DFT results

Calculations on TiSn3S4Se4 [R3m] with PET-OMat-S (machine-learned potential) yield a formation energy of -0.53 eV per atom.